Calculated properties

With r2SCAN+rVV10, we obtain for a bilayer of GaSe-type GaInS2 (S-Ga-In-S from the bottom) on HfSe2 sliding from AbC AccA to AbC BaaB stacking (sites lettered from the bottom, anions in capitals, strained to a common lattice) (remark: not checked against measurements; the shear stress is rough) a peak interlayer shear stress out of AbC AccA stacking of 350 MPa.
With rev-vdW-DF2, we obtain for a 0°-aligned MoS2 bilayer undergoing interlayer slip from AbA-BcB to AbA-CaC stacking (under a vertical pressure of 0.5 GPa, sites lettered from the bottom, anions in capitals) (remark: not checked against measurements) a peak shear stress between the layers of 619 MPa.
With DFT (LDA), we obtain for a bilayer of GaSe-type GaInTe2 (Te-Ga-In-Te from the bottom) sliding from AbbA BaaB to AbbA CbbC stacking (sites lettered from the bottom, anions in capitals) (remark: not checked against measurements) a peak interlayer shear stress (out of AbbA CbbC stacking) of 440 MPa.
Calculations on an antiparallel bilayer of CdI2-type ZnBr2 on GaSe sliding from AbbA BaC to AbbA CbA stacking (sites lettered from the bottom, anions in capitals, strained to a common lattice) with DFT (LDA) (remark: not checked against measurements) yield a peak interlayer shear stress (out of AbbA BaC stacking) of 236 MPa.
With rev-vdW-DF2, we obtain for an antiparallel bilayer of HfS2 sliding from AbC AcB to AbC BaC stacking (at -4% biaxial strain, sites lettered from the bottom, anions in capitals) (remark: not checked against measurements) a peak shear stress between the layers of 261 MPa.